c-In2O3, N_{i} defect, q = +3 by HSE → nitrogen–oxygen separation (2 closest O atoms neighbouring N or its initial position) 1.26 angstrom, d(N–O) for the 3rd–4th closest O atoms among the neighbours of N and of its original site 2.55 angstrom
monoclinic HfO2 (No. 14), N_{O} defect, O(3-fold) site, +4 charge state, 1 unpaired spin(s), N relaxed away, forming an interstitial–vacancy-pair-like geometry by r²SCAN → N–O distance (4th nearest O among the neighbors of N and of its original site) 2.77 angstrom, N–O stretching force constant for the 4th nearest O among the neighbors of N and of its initial site 1.3 eV/Å², N–O distance (5th nearest O among the neighbors of N and of its original site) 2.83 angstrom, N–O stretching force constant for the 5th nearest O among the neighbors of N and of its initial site 0.2 eV/Å²